We ran PBEsol on r2SCAN+rVV10 geometries on an isolated slab with 8 metal-atom layers built from bulk ferroelectric Pca21 Hf$_{0.5}$Zr$_{0.5}$O$_{2}$ in the (101) orientation (polar axis c, Hf and Zr in alternate planes, at +3% biaxial strain, with 1 × (OH⁻ added on the positive face and H⁺ added on the negative face) per 39 Å² cell) (remark: not checked against measurements; sensitive to the arrangement of H) and found that its vacuum level step across the film (positive-polarization side minus negative-polarization side) is 1.46 eV.

When an O atom (bonded to 1 In, 1 Ga and 1 Zn; 2.87 Å from the defect) at an O vacancy holding two H (charge +2; as one H on metal and a hydroxyl; the missing O was bonded to 1 In, 1 Ga and 2 Zn; nearest metals Ga at 1.8 Å, Zn at 2.1 Å, In at 2.5 Å, Zn at 2.9 Å and Zn at 3.5 Å) in amorphous multicomponent oxide with In, Ga and Zn cations in a mole ratio of 4:2:3 is calculated with DFT (r2SCAN) (remark: not checked against measurements; a learned potential made the glass; without the cell's charged background, about 0.2 eV higher per unit of positive charge; with the core hole its sign may differ), the initial-state O 1s core-level binding energy shift relative to the O average in the defect-free film is 0.37 eV and the initial-state ΔBE(O 1s) vs. the same atom without the defect is 0.10 eV.